Calculated properties

MACE-MPA-0 (machine-learned potential) predicts that the Mn-Ag-Cu compound Mn3Ag2Cu5 (P4/mmm, no. 123) (+1.6% biaxial strain in the (001) plane, other dimensions held) has a strain energy of 4.382 meV/atom and an average in-plane stress (tensile positive) of 3.026 GPa.
r2SCAN predicts that a nanosheet of cadmium cobalt bromide (CdCoBr4) has a net magnetic moment μ of 0.50 μB per atom.
LDA gives In4SbP3 (P-43m, no. 215) a Vickers hardness (empirical model) of 4.413 GPa, a vL (polycrystal) of 4.417 km s⁻¹, a polycrystalline shear wave velocity of 2.365 km s⁻¹ and a Debye temperature ΘD from the average sound velocity of 262.9 K.
PBE predicts that In2PAs (P-4m2, no. 115) (remark: without LO-TO splitting) has a highest Γ-point phonon frequency of 277 cm⁻¹.
PBEsol predicts that ruthenium monosilicide (P63/mmc, no. 194) (started as NiAs type) has an average DOS within approximately ±0.2 eV of the Fermi level of 0.542 states/eV per atom and a relative total energy (P213 phase taken as zero) of 271.1 meV/atom.
WC predicts that BaSrNiAsO6 (F-43m, no. 216) has a theoretical band gap of 0.00 eV.
MACE-MPA-0 (machine-learned potential) predicts that Ta3Nb3C2S4 (P-3m1, no. 164) has a wavenumber of the lowest-lying optical phonon at the Brillouin zone centre (negative if imaginary) of 15.95 cm⁻¹.
PET-OMat-S (machine-learned potential) gives the Zr-Co-Ni-In compound Zr2CoNiIn (Cmmm, no. 65) a formation energy from the elements of -0.46 eV per atom.
r2SCAN gives calcium zinc oxide (CaZn3O4) (Amm2, no. 38) (+2% biaxial strain in the (010) plane, other dimensions held) an electron effective mass m* of 0.25 mₑ.
PBE gives magnesium mercury selenide (MgHgSe2) (P-4m2, no. 115) a theoretical smallest valence-to-conduction band gap at the same k-point of 0.723 eV.
PBE+U gives cadmium nickel zinc oxide (CdNi3Zn4O8) (P3m1, no. 156) a V/N of 12.8 Å3/atom.
PBEsol gives Ba2SrSeO6 (Fm-3m, no. 225) a relative permittivity εr (electronic contribution, averaged over directions) of 4.183, a n_avg (long-wavelength limit, mean over directions) of 2.045 and a double refraction (ne − no) of 0.000.
WC gives Mg2Cd6S3Se5 (Cm, no. 8) (+2% biaxial strain in the (001) plane) a theoretical smallest valence-to-conduction band gap at the same k-point of 0.835 eV.
LDA gives indium aluminum antimonide (InAlSb2) (P3m1, no. 156) (+2% uniaxial strain along [11-20], other dimensions held) a hole effective mass (harmonic mean over directions) of 0.079 mₑ, a strain energy of 3.359 meV/atom and a uniaxial stress (tension positive) of 1.704 GPa.
PBEsol gives ZnSiO3 (C2/m) a theoretical smallest valence-to-conduction band gap at the same k-point of 2.490 eV.
Measurements on unstrained Ta2O5 (phase not stated) find a band gap of 3.85 eV (crystalline). HSE06@PBE predicts that Ta2O5 (Cmmm) (+2% uniaxial strain along [010]) has a theoretical band gap of 4.01 eV.
SevenNet-0+D3(BJ) (machine-learned potential) gives Ba2S3 (I41md) (+4.5% uniaxial strain along [001]) a V/N of 28.9 Å3/atom.
PBE+U predicts that sodium silver cobalt oxide (Na3Ag3CoO4) (P63mc, no. 186) has a net magnetic moment μ of 0.00 μB per atom.
In experiments on unstrained ZnS (4H, P63mc), a = 3.82, c = 12.48 Å. In experiments on unstrained ZnS (wurtzite, P63mc), the density is 4.03 g/cm³. PBEsol predicts that 4H-ZnS (P63mc) (+0.8% biaxial strain in the (0001) plane) has a lattice parameter along the a axis of 3.817 Å, a c-axis length of 12.33 Å, a density of 4.160 g/cm3, an average nearest-neighbor distance ⟨dNN⟩ of 2.325 Å, a smallest first-neighbour distance of zinc of 2.322 Å and a distance from Zn to its farthest first-shell neighbor of 2.331 Å.
PBE gives the Zr-Cd compound ZrCd3 (Pm-3m, no. 221) a theoretical band gap of 0.00 eV.
r²SCAN+rVV10 gives WReS3Te (P21/m, no. 11) a density of 8.235 g/cm3, an average nearest-neighbor distance ⟨dNN⟩ of 2.435 Å, a lattice parameter along the a axis of 5.678 Å, a lattice constant b of 3.200 Å, a c-axis length of 13.18 Å and a ∠(a, c) of the conventional cell of 91.33 deg.
PBEsol predicts that the Hf-Zr-W-Mo compound HfZrWMo3 (R3m, no. 160) (+3% biaxial strain in the (0001) plane) has an εzz (z normal to the (0001) plane) of -2.915 %.
PBE gives the Pt-Ni compound PtNi3 (P2/m, no. 10) a lattice parameter along the a axis of 2.591 Å, a lattice constant b of 4.325 Å, a c-axis length of 4.445 Å, a density of 12.38 g/cm3, an average nearest-neighbor distance ⟨dNN⟩ of 2.501 Å and a ∠(a, c) of the conventional cell of 91.95 deg.
PBEsol predicts that phoenicochroite (CrPb2O5) (-0.8% uniaxial strain along [100]) (remark: without LO-TO splitting) has a highest Γ-point phonon frequency of 894 cm⁻¹.
PBE predicts that LaS (Fm-3m) (on the lattice of LaSe) (remark: without LO-TO splitting) has a highest Γ-point phonon frequency of 201 cm⁻¹.
PBE predicts that strontium copper fluoride (SrCuF3) (P2/m, no. 10) has a wavenumber of the lowest-lying optical phonon at the Brillouin zone centre (negative if imaginary) of 40.14 cm⁻¹.
PBE gives Ga3As2Sb (P3m1, no. 156) (remark: doubtful: the k-mesh, or the interpolation on it, may be too coarse) an arithmetic mean of the Voigt and Reuss shear moduli of 30.28 GPa, an E_VRH of 76.83 GPa, an elastic constant C11 of 96.43 GPa, an elastic constant C12 of 41.82 GPa, a Voigt-Reuss-Hill Poisson ratio ν_VRH of 0.269 and a Vickers hardness (empirical model) of 4.573 GPa.
PET-MAD-S 1.6+D3(BJ) (machine-learned potential) gives MoAsBr (R3m, no. 160) (at 0.5 GPa) (remark: without LO-TO splitting) a highest Γ-point phonon frequency of 318 cm⁻¹.
r2SCAN gives ScP2S4I (P4/mmm) (at 1.5 GPa) an average DOS within approximately ±0.2 eV of the Fermi level of 0.263 states/eV per atom.
LDA gives NiCu5 (C2/m) (+2% biaxial strain in the (001) plane, other dimensions held) an average DOS within approximately ±0.2 eV of the Fermi level of 0.408 states/eV per atom, a strain energy of 11.09 meV/atom and an average in-plane stress (tensile positive) of 8.194 GPa.
SevenNet-0 (machine-learned potential) gives Ru8SiGe3 (P-6m2, no. 187) a wavenumber of the lowest-lying optical phonon at the Brillouin zone centre (negative if imaginary) of -68.69 cm⁻¹.
PBE predicts that tantalum niobium nitride (TaNb3N4) (Pmm2, no. 25) (+3% uniaxial strain along [010]) has a lattice parameter along the a axis of 2.897 Å, a lattice constant b of 3.000 Å, a c-axis length of 10.27 Å, a density of 9.596 g/cm3, an average nearest-neighbor distance ⟨dNN⟩ of 2.244 Å and a smallest first-neighbour distance of tantalum of 2.236 Å.